Simulation summary

| formula | symmetry | case | method | remark | result |
|---|---|---|---|---|---|
| the first transition state in the aqueous cleavage of the Si-N bond of Si(NH2)2(OH)-NHSiH3 (a cluster model of silicon nitride) by HF2⁻ | - | 1 further explicit water, etchant at 1 mol/L, associative path; at this point: Si-F forms | ωB97M-V/SMD//B3LYP-D4 | - | Si(central)–N(leaving) Wiberg index 0.75; net atomic charge of the silicon centre from intrinsic atomic orbitals 1.81 e; IAO charge q(N) of the leaving atom -1.20 e; forming-bond Si–F Wiberg index 0.15 |
| TiCpCl3 adsorbed on Al-terminated γ-TiAl(110) precovered with 17.5 Al per nm² | - | 1.37 nm² cell | rev-vdW-DF2 | this method missed its lab check on clean surfaces; an adsorbed state may be short-lived; it binds differently on the clean surface | ΔE_ads relative to the clean surface (positive = weaker adsorption) -0.29 eV |
| silicon dangling bond (three carbon neighbors) with added chlorine near the interface between SiO2 and the polar faces of 4H-SiC (model 3) | - | depth 0.7 Å in the 4H-SiC, SiO2 on Si-face (0001), interface 1 | DFT-HSE06 | one site in one model; the site was built around H, so may be tight; a lower structure may be missing; its depth differs with its charge; not checked against measurements | binding energy of Cl relative to a free Cl atom (positive if bound), charge state 0 before and after binding 4.37 eV; energy required to remove the bound Cl as a free atom when the Fermi level lies at the 4H-SiC valence band maximum (VBM) 2.83 eV; E_bind(Cl) (isolated-atom reference, exothermic positive, E_F at midgap of 4H-SiC) 4.37 eV; Cl binding energy relative to the gas-phase atom (positive when bound, electron chemical potential at the 4H-SiC CBM) 4.07 eV |
| In-Zn-O in the amorphous phase (In:Zn at. ratio 1:3) | - | O atom (bonded to 1 In and 3 Zn; 3.44 Å from the defect) at an O vacancy holding two H (charge +2; as one H on metal and a hydroxyl; the missing O was bonded to 1 In and 3 Zn; nearest metals In at 1.9 Å, Zn at 2.2 Å, Zn at 2.2 Å, Zn at 2.3 Å and In at 3.3 Å) | DFT-r2SCAN | such values missed their lab check; a learned potential made the glass | C_Q(¹⁷O) -2.85 MHz; EFG tensor asymmetry 0.57 |
| InGaZnO4 (space group R3m) doped with 1.4×10²¹ cm⁻³ Mn on 11.1% of the In sites | - | Ga and Zn on separate crystal planes, periodically arranged neutral dopants, cell fixed to the undoped r2SCAN one, spin-orbit interaction omitted | LAK on r2SCAN geometries | not checked against measurements | theoretical mean energy of the majority-spin in-gap impurity band above the valence band maximum 0.98 eV; theoretical E_bottom(in-gap impurity band, majority spin) − E_V 0.94 eV; theoretical upper edge of the majority-spin impurity band in the gap, measured from the valence band maximum 1.03 eV; majority-spin in-gap impurity band (IB) filling factor 100 %; Mn character of the majority-spin in-gap impurity band 54 %; weight of the majority-spin in-gap impurity band on the neighbors of Mn 36 % |
| α-quartz SiO2(10-10) with 7.6 vicinal silanols per nm² | - | band of the antisymmetric Si-C stretch of CH3 bonded to Si (mixed with the rock of CH3 bonded to Si; one mode per cell) at the reacting site after the step O-H* + SiMe3(NMe2) → O-SiMe3* + HNMe2, slab model with a cell area of 1.3 nm² | rev-vdW-DF2 | not checked against measurements; the product may have lower forms; less sure, as it couples to atoms that were held | surface-normal component of the infrared intensity per cell 0.0 km/mol |
| Ir(CH2CHCH2)(CO)2 adsorbed on Ir(100) | - | - | rev-vdW-DF2 | this method missed its lab check | formation energy w.r.t. Ir(s) + CH4(g) + H2O(g) + H2(g) 3.68 eV |
| amorphous InGaZnO_x (In/Ga/Zn molar ratio 3/2/1) | - | O atom (neighbours In at 2.16 Å (which has 5 O), In at 2.17 Å (6 O), In at 2.28 Å (4 O), In at 2.59 Å (5 O); 3.4 Å from the defect) at an O vacancy (charge 0; the missing O was bonded to 2 In and 2 Ga; nearest metals In at 2.1 Å, In at 2.1 Å, Ga at 2.1 Å, Ga at 2.4 Å and In at 3.5 Å), smeared by 1 eV, energy axis anchored to the peak position measured for ZnO | r2SCAN with a full core hole | such values missed their lab check; a learned potential made the glass | leading-edge position of the O K-edge XAS at σ_abs = 0.25 Mb 530.29 eV; O K-edge absorption centroid position in the 528–548 eV window 537.82 eV; E_peak (O K-edge XAS, peak 1 of 3) 533.0 eV; energy of the 2nd of 3 peaks in the O K-edge XANES 537.2 eV; position of the 3rd of 3 oxygen K-edge X-ray absorption peaks 543.6 eV |
| reaction 4 Ti(CH3)Cl3(g) → Ti(s) + 3 TiCl4(g) + 4 CH3(g) | - | - | optB88-vdW//rev-vdW-DF2 | this method missed its lab check, putting depositions too far uphill | ΔE_el for the reaction 7.15 eV; Gibbs free energy of reaction at 200 °C and 1 bar partial pressure of each gas 5.08 eV; Gibbs free energy of reaction at 300 °C and 1 bar partial pressure of each gas 4.70 eV; Gibbs free energy of reaction at 400 °C and 1 bar partial pressure of each gas 4.34 eV |
| Ti(CH3)2Cp2 adsorbed on Si-terminated C54-TiSi2(111) precovered with 7.7 CH3 per nm² | - | periodic surface cell of 1.82 square nanometres | r2SCAN+rVV10//rev-vdW-DF2 | the same calculation in rev-vdW-DF2 missed its lab check on clean surfaces; the surface itself rearranges | binding energy to the surface (negative if bound) -0.63 eV; ΔE_ads relative to the clean surface (positive = weaker adsorption) 0.08 eV |
| single Ni atom adsorbed on W(110) at a biaxial strain of −3% | - | - | RPBE | not checked against measurements | E_a for hopping along the fast-diffusion direction 0.457 eV |
| adsorbed AlCl2I on θ-CuAl2(101) with mixed Al/Cu termination | - | - | rev-vdW-DF2 | this method missed its lab check | binding energy to the surface (negative if bound) -1.70 eV; formation energy w.r.t. Al(s) + HCl(g) + HI(g) + H2(g) -4.60 eV |
| amorphous In-Ga-Zn oxide (In:Ga:Zn = 10:1:1) | - | O atom (bonded to 2 In and 1 Zn; to 3 In and 1 Zn without the defect; 3.50 Å from the defect) at an O vacancy (charge +2; the missing O was bonded to 2 In and 2 Zn; nearest metals Zn at 2.2 Å, In at 2.3 Å, In at 2.5 Å, Zn at 2.5 Å and In at 3.4 Å) | HSE06 on r2SCAN geometries | such values missed their lab check; a learned potential made the glass | C_Q(¹⁷O) 4.32 MHz |
| ScPtGa | Pnma, no. 62 | monocrystalline, zero surface specularity, mean over crystallographic orientations | RPBE + a Boltzmann size-effect model | not checked against measurements; its bulk resistivity comes from a calculation that missed its lab check | 295 K resistivity of a square nanowire, 5 nm × 5 nm cross-section 66.2 μΩ-cm; 295 K resistivity of a square nanowire, 10 nm × 10 nm cross-section 49.1 μΩ-cm; 295 K resistivity of a square nanowire, 20 nm × 20 nm cross-section 40.8 μΩ-cm; 295 K resistivity of a square nanowire, 50 nm × 50 nm cross-section 36.0 μΩ-cm |
| splitting of the silicon–chlorine bond of Si(SiH3)3–Cl (a cluster mimicking silicon etched with a halogen) by HF2⁻ in water | - | associative pathway, 4 additional explicit waters, etchant concentration 1 mol/L | ωB97M-V/SMD//B3LYP-D4 | this method missed its lab check; the change with temperature is unreliable; rough, as its top isn't a saddle | largest free energy barrier at 80 °C measured from the reactants or any preceding minimum 30.0 kJ/mol; log₁₀(k_TST/s⁻¹) per bond (80 °C, [etchant] = 1 M) 8.4 |
| monoclinic HfO2(010) between Pt(111) electrodes | - | Hf atom (bonded to 4 O at 1.97 to 2.08 Å, 1 Pt at 2.67 Å and 1 N at 2.74 Å; bonded to the added N; 2.5 Å into the monoclinic HfO2(010) from the electrode's outer plane) at interstitial N (1.2 Å outside the electrode's outer plane) in a stack | PBEsol ΔSCF on r2SCAN geometries | atoms' shifts narrowly missed their lab check; one small model of the interface; the shift's zero is unsure by a few tenths of an eV; the frozen core made Hf's shifts 21% too large in test molecules | Hf 4f BE shift (zero at the mean line of defect-free monoclinic HfO2(010), 3–5.5 Å from the metal) -0.37 eV; initial-state binding-energy shift ΔE_init of Hf 4f w.r.t. the site average in pristine m-HfO2(010) at a distance of 3 to 5.5 Å from the metal 0.07 eV; Hf 4f core-level shift due to final-state effects, taking as reference the mean line 3 to 5.5 Å from the metal in the defect-free monoclinic HfO2(010) film -0.44 eV |